r2SCAN run on Au5Ba [P6/mmm] finished: width of hyperbolic range = 0.00 eV, mean interband ε2 from 800 to 2500 nm = 21
r2SCAN run on Cu5PtSc6 [Cmmm] finished: nearest neighbours (Sc–Cu) = 2.77 Å, nearest neighbours (Sc–Pt) = 2.81 Å
r2SCAN run on CoRh7 [Fm-3m] (remark: metallic, and in good metals electrons carry most of the heat) finished: bulk over shear modulus = 1.97, longitudinal sound speed = 6.13 km/s, transverse sound speed = 3.37 km/s, mean sound speed = 3.76 km/s, Debye temperature = 470 K, minimum lattice thermal conductivity = 1.3 W/(m K)
r2SCAN with spin–orbit coupling run on BrCdClO2Pb2 [Cm] finished: valence spin splitting = 0.00 meV, valence spin splitting coefficient α = 0.06 eV Å, conduction spin splitting = 5 meV
r2SCAN+U run on CeMnO6Pb2 [C2/m] finished: Curie Weiss temperature = -56 K
HSE06 run on YGaSn [P3m1] finished: computed band gap = 0.0 eV
r2SCAN run on Ga5InSc6 [Immm] finished: mean Bader charge (Sc) = 1.36 e, mean Bader charge (In) = -1.18 e, mean Bader charge (Ga) = -1.39 e
HSE06 run on B3CaF12 [P63/m] finished: computed band gap = 0.0 eV
HSE06 run on Br4Cs2Zn [P21/m] finished: computed band gap = 5.0 eV
r2SCAN run on Ag2AuBa3Sr3 [P-62m] finished: computed band gap = 0.0 eV
r2SCAN+rVV10 shifted to the HSE06 gap run on HfK4Se4 [P42/nmc] finished: refractive index at 589 nm (across c) = 2.06, refractive index at 589 nm (along c) = 2.07
r2SCAN+rVV10 run on TeSe [I4/m] finished: states at Fermi level with spin-orbit coupling = 0.39 per eV per atom